Calculated properties

Within r2SCAN+rVV10, initially clean Co(0001) after adsorption of 4.8 H atoms per nm² (0.63 nm² surface cell) (remark: from a provisional projection) is found to have a mean H-Co ICOHP (added H bonded to 3 Co, in an hcp hollow) of -1.42 eV and a mean H-Co bond order ICOBI (added H bonded to 3 Co, in an hcp hollow) of 0.20.